Crystal; Space group; Case; Method; Remark; CBM effective mass [m_e]; expt.
monoclinic Zn6SSeTe4; Cm; -; r²SCAN; doubtful; 0.39; -
monoclinic tin bromide SnBr4; C2/c; at 8 GPa; mBEEF; -; 0.55; -
La2As4O8BrCl; I4/mmm; -; r²SCAN; -; 0.24; -
Pb3HgZn3S7; R3m; -; LDA; -; 0.76; -
PbSrAsSbO6; F-43m; -; r²SCAN; -; 0.25; -
hexagonal barium platinum oxide BaPtO3; P6322; -; TASK; doubtful: the result may have an error that comes from the set-up or the analysis; 2.06; -
orthorhombic PSF3; Pmn21; at 2 GPa; r2SCAN+D3(BJ); -; 0.64; -
monoclinic CBr3F3Ge; C2/m; at 3 GPa; HSE06+D3; -; 1.32; -
tetragonal tantalum oxide TaO2; I41/a; under +4.5% shear between [110] and [001]; r²SCAN; -; 1.49; -
tetragonal sodium aluminum selenide NaAlSe2; I-42d; -; HSE12; -; 0.23; -
hexagonal rubidium lead arsenide RbPbAs; P63mc; -; r²SCAN; -; 0.40; -
monoclinic AgAuGeO2; C2/c; -; PBEsol; doubtful; 0.55; -
cubic lanthanum palladium oxide La2Pd2O7; Fd-3m; -; WC; -; 1.05; -
trigonal SiC; P3m1; +2% isotropic strain within the (11-20) plane; LDA; -; 0.35; unstrained SiC (phase not stated): electron mass 0.6 m_e (mean value)
CaF2; Fm-3m; +1.5% biaxial strain in the (110) plane; PBEsol; -; 0.55; -
orthorhombic C2H6Cl5TaTe; Cmc21; -; r2SCAN+D3(BJ); doubtful; 5.15; -
Pb3Cd2S5; C2/m; -; PBEsol; -; 0.29; -
triclinic C8H6N2O2S4; P-1; at 0.5 GPa; r2SCAN-L; -; 1.08; -
indium selenide InSe; -; sheet; PBEsol+D3(BJ); -; 0.18; -
Nb2SbO7F; Cmmm; -; mBJ; -; 0.38; -
K2NiF4-type Ca2GeO4; I4/mmm; -; r²SCAN; -; 0.44; -
trigonal magnesium cadmium zinc telluride MgCd2ZnTe4; P3m1; -; PBEsol; -; 0.09; -
triclinic C2H7N3O2; P-1; -; optB86b-vdW; -; 3.26; -
Al6NP3As2; Pm; -; MS0; -; 0.23; -